crystal & space group & system & method & remark & formation energy [eV] \\
\hline
AlSc4YN6 & No. 6 & neutral Al_Sc (site 2 of 4), 24-atom cell, from the pure elements & PBEsol & - & 2.03 \\
LaRuCoB2 & I-4m2 & neutral Co-on-Ru antisite, 25-atom cell, from the pure elements & HSE06 & doubtful: it includes the strain energy of another functional's geometry & 0.93 \\
TiHf3O8 & No. 215 & neutral O_i, 24-atom cell, from the pure elements & r2SCAN & doubtful: two programs disagree under PBEsol & 2.26 \\
HgCd2Se2Te & No. 8 & neutral V_Te, 36-atom cell, from the pure elements & r2SCAN & - & 1.86 \\
Pb8S3SeTe4 & R-3m & neutral Se-on-S antisite, 32-atom cell, from the pure elements & PBEsol & - & 0.00 \\
InGa4P3As2 & I-4m2 & neutral P interstitial, 30-atom cell, from the pure elements & LDA & doubtful: it includes the strain energy of another functional's geometry & 2.82 \\
MoSi & No. 129 & neutral V_Si, 32-atom cell, Mo-rich & PBEsol & - & 2.33 \\
IrCr4Mo & No. 216 & neutral Mo_Ir, 24-atom cell, from the pure elements & r2SCAN & - & 0.92 \\
Na2SO3 & No. 147 & neutral V_Na (site 1 of 3), 36-atom cell, from the pure elements & r2SCAN+rVV10 & - & 4.03 \\
WTiZr3Si3 & No. 188 & neutral Si_i, 32-atom cell, from the pure elements & r2SCAN & - & 0.39 \\
Mg6GaAl & P4/mmm & neutral Ga-on-Al antisite, 64-atom cell, from the pure elements & HSE06 & doubtful: it includes the strain energy of another functional's geometry & -0.35 \\
In2RhMg & No. 63 & neutral V_In, 24-atom cell, from the pure elements & PBEsol & - & 1.56 \\
NbTa2K3O9 & No. 65 & neutral V_O (site 2 of 4), 30-atom cell, from the pure elements & r2SCAN & - & 6.10 \\
Cd2Mg2Se3Te & No. 8 & neutral Cd_Mg (site 1 of 2), 32-atom cell, from the pure elements & r2SCAN+SOC & doubtful: it includes the strain energy of another functional's geometry & 1.28 \\
Al5In2As5Sb2 & No. 8 & neutral In_Al (site 2 of 5), 42-atom cell, from the pure elements & HSE06 & doubtful: it includes the strain energy of another functional's geometry & 0.50 \\
Zr3HfS4Se4 & No. 156 & neutral V_S (next to 1 Hf and 2 Zr), 36-atom cell, from the pure elements & r2SCAN+D3(BJ) & - & 3.99 \\
Ga3Co4Fe & No. 166 & neutral V_Co (14-fold site), 32-atom cell, from the pure elements & PET-OMat-S (machine-learned potential) & - & 0.73 \\
Y3Ru2Al9 & Immm & neutral Y vacancy (17-fold site), 42-atom cell, from the pure elements & r2SCAN & - & 4.37 \\
Al8Fe4Sc & No. 139 & neutral V_Al (14-fold site), 26-atom cell, from the pure elements & LDA & doubtful: it includes the strain energy of another functional's geometry & 2.78 \\
AuMg2 & No. 62 & neutral Mg_i, 24-atom cell, Mg-rich & PBEsol & doubtful: the cell, or its vacuum, may be too small for this result & 1.51 \\
CuAg3Ba4 & No. 25 & neutral V_Ba (next to 7 Ag), 32-atom cell, from the pure elements & HSE06 & doubtful: it includes the strain energy of another functional's geometry & 1.50 \\
TiW2Si2C5 & No. 160 & neutral V_Si (site 2 of 2), 40-atom cell, from the pure elements & HSE06 & doubtful: it includes the strain energy of another functional's geometry & 3.74 \\
Ba2AgGa4Ge3 & P-4m2 & neutral Ba vacancy, 30-atom cell, from the pure elements & r2SCAN+D3(BJ)-ATM & - & 3.08 \\
Ag4CaSr3 & No. 123 & neutral V_Sr (site 1 of 3), 32-atom cell, from the pure elements & r2SCAN+SOC & - & 1.39 \\
La6GeP2Te3 & P-1 & neutral Te vacancy (site 1 of 2), 36-atom cell, from the pure elements & r2SCAN & - & 4.41 \\
Ni5PdFe4Mn2 & No. 10 & neutral V_Fe (next to 2 Fe, 2 Mn and 8 Ni), 24-atom cell, from the pure elements & PBEsol & - & 1.79 \\
ZnCuCsSe2 & No. 67 & neutral V_Zn, 30-atom cell, from the pure elements & LDA & doubtful: it includes the strain energy of another functional's geometry & 1.88 \\
Zn7Ta & No. 225 & neutral V_Zn (next to 2 Ta and 10 Zn), 32-atom cell, Ta-rich & r2SCAN & doubtful & 0.10 \\
RhRuNbSc & No. 216 & neutral Nb_Rh, 32-atom cell, from the pure elements & HSE06 & doubtful: it includes the strain energy of another functional's geometry & 0.60 \\
Cu5Pt3 & No. 65 & neutral Cu_Pt (next to 10 Cu and 2 Pt), 32-atom cell, Pt-rich & r2SCAN+rVV10+SOC & doubtful: it includes the strain energy of another functional's geometry & 0.51 \\
Sb6SSe3Te5 & No. 1 & neutral Te_i, 30-atom cell, from the pure elements & optB86b-vdW & doubtful: it includes the strain energy of another functional's geometry & 1.59 \\
CaCs4F5 & No. 87 & neutral V_F (next to 2 Ca), 30-atom cell, from the pure elements & r2SCAN & - & 7.13 \\